First-principles data

hydrogen interstitial defect in amorphous In-Ga-Zn oxide of metal composition In:Ga:Zn = 3:2:1, 174-atom supercell, sample 6 / DD-PBE0 (remark: a learned potential made the glass; not checked against measurements) / energy below the CB edge at which the formation energies of the most stable +1 site and the most stable -1 site cross (hydride only for charge -1): -0.62 eV / Ec − E(+1/-1), lowest-energy site for each charge state: -0.33 eV
an interstitial O2 molecule in amorphous In-Ga-Zn oxide (In:Ga:Zn = 2:3:1), at a site beside a void where it rests at charge 0 as a triplet O2 molecule, with O bonded to In at 2.53 Å, and O bonded to no metal / r2SCAN meta-GGA (remark: a learned potential made the glass; not checked against measurements, and a related check on crystals missed; one site in one model) / transition level ε(2−/0) measured down from the CBM: 0.58 eV / transition level ε(−/0) measured down from the CBM: 0.67 eV / transition level ε(2−/−) measured down from the CBM: 0.50 eV
C_B next to an adsorbed H atom in freestanding single-layer h-BN / r²SCAN+rVV10 (remark: the carrier is lower when delocalised; the same atoms are lower as another defect; one charge is never the lowest in HSE06 (negative U); the conduction band edge is a weakly bound state; such values missed their lab check) / transition level ε(+/2+) measured down from the CBM: 6.18 eV
substitutional N on the O site in amorphous Ga-Zn-O (Ga:Zn = 2:1), at an O site with original Ga–O bond lengths of 1.85, 1.90 and 1.90 Å / HISS (remark: a learned potential made the glass; not checked against measurements, and a related check on crystals missed; a single hole may be bound too weakly; one site in one model) / transition level ε(0/+) measured down from the CBM: 1.83 eV / transition level ε(−/0) measured down from the CBM: 2.20 eV / transition level ε(0/+) measured from the VBM: 2.41 eV / transition level ε(−/0) measured from the VBM: 2.04 eV